First-principles data

formula & case & functional & remark & result \\
\hline
gaseous Al(iPr-amd)Cl2 & iPr-amd: N,N'-diisopropylacetamidinate & PBE0-D3(BJ) & - & Al-N distance (centre to ligand) 1.893 Å; Al-Cl distance (centre to ligand) 2.111 Å; intrinsic atomic orbital charge on the central Al 1.05 e; Bader charge on the central Al 2.46 e \\
the first intermediate in the aqueous cleavage of the Al-N bond of Al(OH)2(H2O)-NHAl(OH)2(H2O) (a cluster model of AlN) by H2O2 (keeping its O-O bond) & 3 further explicit waters, etchant at 1 mol/L, a path on which the metal first binds the new group; at this point: with the bond whole and a new group other than water on the metal & B3LYP-D4/C-PCM & - & Al-N distance (bond to the leaving group) 1.921 Å \\
gaseous Al(NMe2)2(OiPr) & - & PBE0-D3(BJ) & - & Al-N distance (centre to ligand) 1.775 Å; Al-O distance (centre to ligand) 1.690 Å; intrinsic atomic orbital charge on the central Al 1.27 e; Bader charge on the central Al 2.46 e \\
intermediate of the gas-phase ligand exchange Cu(iPr-amd) + Al(CH3)2Cl → CuCl + Al(iPr-amd)(CH3)2 & singlet, with both the old and the new bonds; iPr-amd: N,N'-diisopropylacetamidinate & ωB97X-D3(BJ) & - & Al-N distance (bond that the reaction forms) 1.93 Å; Al-N Mayer bond order (bond that the reaction forms) 0.71 \\
intermediate in the aqueous cleavage of the Al-N bond of [Al(OH)3-NH2]⁻ (a cluster model of AlN in an alkali) by H2O2 (keeping its O-O bond) & 3 further explicit waters, etchant at 1 mol/L, a path on which the metal first binds the new group; at this point: with the bond whole and a new group other than water on the metal & B3LYP-D4/C-PCM & - & Al-N distance (bond to the leaving group) 2.067 Å \\
product complex of the gas-phase ligand exchange Al(N(CH3)2)3 + BH3 → AlH(N(CH3)2)2 + BH2N(CH3)2 & singlet & ωB97X-D3(BJ) & - & Al-N distance (bond that the reaction breaks) 1.95 Å; Al-N Mayer bond order (bond that the reaction breaks) 0.64; B-H distance (bond that the reaction breaks) 3.68 Å; B-H Mayer bond order (bond that the reaction breaks) 0.00; Al-H distance (bond that the reaction forms) 1.59 Å; Al-H Mayer bond order (bond that the reaction forms) 1.00 \\
gaseous Al(NMe2) & - & PBE0-D3(BJ) & - & Al-N distance (centre to ligand) 1.804 Å; intrinsic atomic orbital charge on the central Al 0.40 e; Bader charge on the central Al 0.82 e \\
first transition state in the aqueous cleavage of the Al-N bond of [Al(OH)3-NH2]⁻ (a cluster model of AlN in an alkali) by F⁻ & 3 further explicit waters, etchant at 1 mol/L, a path on which the metal first binds the new group; at this point: Al-F forms & B3LYP-D4/C-PCM & continuum solvation is poor at so high a charge & Al-N distance (bond to the leaving group) 2.078 Å; magnitude of the imaginary frequency 144 cm-1; Al-F distance (forming bond) 2.406 Å; angle between the forming bond and the bond to the leaving group 79 degrees \\